Calculated properties

crystal	system	theory	remark	co-adsorption energy of both molecules before reaction (negative if bound) [eV]
α-cristobalite SiO2(101) with 4.9 single silanols per nm²	etch step (*CH2)SiF3 + HF(g) + NH3(g) → *CH3 + NH3(g) + SiF4(g) (HF breaking the last Si-C back bond, with NH3 as the proton's relay), 1.63 nm² cell	HSE06-D3(BJ)//r2SCAN+rVV10 with a CCSD(T) cluster correction	not checked against measurements; a proton is already shared or passed in the adsorbed state	-1.40
β-Si3N4(0001) with NH2 and NH coverages of 6.0 and 6.0 nm⁻²	etch step (*N)2(*NH)Si(OCH3) + HF(g) + H2O(g) → (*N)2(*NH)SiF + CH3OH(g) + H2O(g) (HF replacing OCH3, with H2O as the proton's relay), lateral cell size: 1.50 nm²	HSE06-D3(BJ)//r2SCAN+rVV10	not checked against measurements; a proton is already shared or passed in the adsorbed state	-1.32